DFT results

1. ZnSiAs2(100) on TiO2(112) [I4_1/amd]: r2SCAN+rVV10 work of separation W_sep 0.55 J m⁻², shortest interatomic distance across the interface 2.01 Å, interface dipole (ID) -0.64 eV
2. a-SiO2/largely crystalline HfO2 with a dipole layer of mixed oxide, 75% Sc plus 25% Mg: DFT (r2SCAN) (remark: a learned potential made the glass) ΔVt -0.183 V, increase in total thickness (Δd) 1.967 Å, energy per cation with respect to the bulk crystalline oxide 0.240 eV
3. CuPd(110) on YF3(001) (β-YF3 structure): r2SCAN+rVV10 (remark: this method failed a lab check: a work of adhesion's change between two substrates) work of separation W_sep 0.73 J m⁻², interfacial work of adhesion (bounded above by 2γ of the metal) 0.73 J m⁻², equilibrium wetting angle θeq 129 °
4. I-42d MgGeP2(001) on F-43m BeTe(100), fit 2: hybrid DFT (HSE06) (remark: not checked against measurements) valence band step from the substrate to the film -0.81 eV, conduction band step from the substrate to the film -1.11 eV
5. crystalline Ir3Ag on amorphous HfSiO4 with 2 O/nm² between them: DFT (r2SCAN) (remark: a learned potential made the glass) Φm of the separated electrode 5.440 eV, unrelaxed work of adhesion 0.946 J m⁻²
6. crystalline AlTi deposited on ZrO2, with 7 interfacial O atoms per nm²: r2SCAN with HSE06 band edges (remark: a learned potential made the glass; doubtful) p-SBH 4.166 eV
7. SnO2(110) with a TiAlN2(001) [rock salt (100)] overlayer: r2SCAN+rVV10 with HSE06 band edges (remark: this method failed a lab check: a barrier's change between two metals on one substrate) n-SBH -0.72 eV, p-SBH 3.58 eV
8. S in place of P at the interface of Au(001) on InP(001), 1.43×10¹⁴ per cm²: DFT (r2SCAN) (remark: a lone dopant may differ; an idealized interface; this method failed its lab check on Si and Ge) n-type SBH 0.05 eV, ΦBp 0.98 eV
9. ZrSe3(001) on BAs(110): r2SCAN+rVV10 work of separation W_sep 0.44 J m⁻², shortest interatomic distance across the interface 2.01 Å, interface dipole (ID) -0.11 eV
10. interstitial Cl at the NiSi(101)/Si(111) interface, areal density 0.97 × 10¹⁴ cm⁻²: DFT (r2SCAN) (remark: another sort of site lies lower; an idealized interface; this method failed its lab check) dopant segregation energy (interface minus Si bulk) -2.48 eV, impurity segregation energy (interface minus bulk NiSi) -3.46 eV, dopant-induced shift of the electron Schottky barrier 0.11 eV
11. ZrGe2 contact on InGaAs2(110): DFT (r2SCAN) γ_int 0.62 J m⁻²
12. baddeleyite-type HfO2(−111) with a Pd(111) overlayer: r2SCAN+rVV10 equilibrium interface separation deq 1.65 Å